Computed values

Calculations on Ca4BiO(BO3)3 (Cm) with r²SCAN yield a volume per atom of 12.8 A^3/atom.